Computed values

1. GaN [P63mc, No. 186], ordered substitutional alloy with Al occupying 1/4 of the Ga sites, wurtzite, charge-neutral Ga3AlN4 supercell, space group P3m1, Al occupying entire (0001) planes, uniaxial tension along [0001], other stress components relaxed: HSE06 on r2SCAN geometries (remark: not checked against measurements; earlier instabilities weren't tested) ideal strength in tension, estimated at the strain where the r2SCAN stress peaks 36.7 GPa
2. interstitial B at the Σ5 (310)[001] symmetric tilt grain boundary in bcc Mo, 1 B per 0.31 nm² of GB, tension ⊥ GB, 0 K, fixed lateral cell, 52-site bicrystal, min. lateral size 5.2 Å, GB–GB distance 13 Å: DFT (r2SCAN) (remark: not checked against measurements; usually a few % past an instability) σ_ideal (peak normal tensile stress) 31.4 GPa